Simulation summary

With r2SCAN meta-GGA, we obtain for the (10-10) surface plane of hexagonal Rh2Bi3 (space group P63/mmc, #194) a surface energy of 0.59 J/m².
Calculations on the (100) surface plane of tetragonal BeCN2 (space group I-4m2, #119) with r2SCAN meta-GGA yield a surface energy of 0.51 J/m².
With r2SCAN meta-GGA, we obtain for the (001) surface plane of tetragonal CaFePH (space group P4/nmm, #129) a surface energy of 1.21 J/m².
With r2SCAN+rVV10, we obtain for the (011) surface plane of orthorhombic Sr2MgCu2 (space group Immm, #71) a surface energy of 0.67 J/m².
Calculations on the (113) surface plane of orthorhombic HfTi3Si2 (space group Fmm2, #42) with r2SCAN meta-GGA yield a surface energy of 2.27 J/m².
With r2SCAN meta-GGA, we obtain for the (310) surface plane of tetragonal SrAu2Zn9 (space group I41/amd, #141) a surface energy of 1.02 J/m².
With r2SCAN meta-GGA, we obtain for the (210) surface plane of orthorhombic Ba2Si (space group Pnma, #62) a surface energy of 0.55 J/m².
Calculations on the (110) surface of BeGeAsP (space group Cc) with r2SCAN+rVV10 yield a surface energy of 1.22 J/m².
With r2SCAN+rVV10, we obtain for the (201) surface plane of monoclinic Bi4TeS5 (space group C2/m, #12) (remark: may be polar) a surface energy of 0.32 J/m².
With r2SCAN meta-GGA, we obtain for the (011) surface of NaLiAs2S4 (space group P1) a surface energy of 0.18 J/m².
Calculations on the (10-10) surface of Ba4ZrO6 (space group R-3c) with r2SCAN meta-GGA yield a surface energy of 0.76 J/m².
With r2SCAN+rVV10, we obtain for the (010) surface plane of orthorhombic HoB (space group Cmcm, #63) a surface energy of 0.95 J/m².